Calculated properties

- ScSb3Se6 in R3m: LDA calculated smallest direct gap 0.374 eV
- D019 Fe3Ga in P63/mmc, -0.8% uniaxial strain along [0001]: r2SCAN net moment 1.85 μB/atom
- Hf3W3Ge2Si in P-62m: r2SCAN (remark: without LO-TO splitting) top optical phonon 435 cm-1
- AgAu3Cs4 in Pmm2: PBEsol calculated band gap 0.00 eV
- IrNaS2 in R-3m: r²SCAN+D3(BJ)-ATM lowest optical phonon at the zone centre (negative if imaginary) 133.7 cm⁻¹, mean electronic relative permittivity 8.567, long-wavelength refractive index (mean over directions) 2.927
- SnGeSi3 in R3m: PET-MAD-S 1.6 (machine-learned potential) lowest optical phonon at the zone centre (negative if imaginary) 46.62 cm⁻¹, mean lattice thermal conductivity at 300 K 33.98 W/(m K), lattice thermal conductivity across the c axis at 300 K 41.02 W/(m K), lattice thermal conductivity along the c axis at 300 K 19.88 W/(m K), mean lattice thermal conductivity at 300 K with a single isotope of each element 38.38 W/(m K)
- VRe2 in I4/mmm: PBEsol energy of formation -0.17 eV/atom
- Al3Ni5 in Cmmm, +2% isotropic strain within the (010) plane: optB88-vdW density of states within about 0.2 eV of the Fermi level 0.482 states/eV per atom, energy relative to the unstrained cell 5.938 meV/atom, mean in-plane stress, positive in tension 3.840 GPa
- SnAgPd2 in P4/mmm, at the lattice parameters of Au2AgSn: HSE06 calculated band gap 0.00 eV
- VPt4 in I4/m: SevenNet-l3i5 (machine-learned potential) elastic constant C44 84.95 GPa, Poisson's ratio (Hill average) 0.375, longitudinal speed of sound in a polycrystal 4.245 km/s, transverse speed of sound in a polycrystal 1.900 km/s, elastic Debye temperature 258.0 K
- LiScPb2O6 in R3: r2SCAN lattice constant a 5.461 Å, lattice constant c 14.58 Å, density 7.438 g/cm³, mean distance to the nearest neighbour 2.085 Å, shortest distance from Li to its first shell of neighbours 2.089 Å, longest distance from Li to its first shell of neighbours 2.366 Å
- In3Ga2N4As in R3m: LDA calculated band gap 0.00 eV
- Mo2STe3 in P-3m1, -3% biaxial strain parallel to (0001), zero out-of-plane strain: r²SCAN+rVV10 mean distance to the nearest neighbour 2.602 Å, shortest distance from S to its first shell of neighbours 2.424 Å, longest distance from S to its first shell of neighbours 2.424 Å
- Ba2BiSbO6 in R-3: HSE06 lowest optical phonon at the zone centre (negative if imaginary) 22.48 cm⁻¹
- Cd4SSe2Te in P-4m2, at 6 GPa: PBEsol calculated smallest direct gap 0.645 eV
- AuAgMgGeS4 in I-4: HSE06 calculated band gap 1.88 eV
- PbIn2Br6 in R3: PET-MAD-S 1.6 (machine-learned potential) (remark: without LO-TO splitting) top optical phonon 178 cm-1
- PtSe2O8 in C2/m: r²SCAN+D3(BJ) (remark: doubtful: it relaxed to a cell whose proportions differ from the given one's by over 8%) energy of formation -0.47 eV/atom
- TiO2 in Pna21, +1% uniaxial strain along [010]: WC calculated smallest direct gap 3.327 eV; vs expt.: unstrained TiO2 (anatase, I41/amd): smallest direct gap = 3.5 eV
- Au2ThRb2Se4 in C2/m: r2SCAN volume 29.8 Å³/atom
- AlGa3P3N in Pm: PBEsol energy of formation -0.42 eV/atom
- SnZrS2Se2 in P-3m1: BEEF-vdW (remark: doubtful: the gap is so narrow that the bands may be inverted) mean electron mass 0.51 m_e
- CoFeEuP2 in I-4m2: PBEsol+U+SOC density of states within about 0.2 eV of the Fermi level 0.515 states/eV per atom, largest spin moment on one atom 6.653 μB, largest orbital moment on one atom, in size 0.102 μB
- CoAgCuBr4 in I-4, [110] axis strained uniaxially by +1.5%: HSE06 net moment 0.43 μB/atom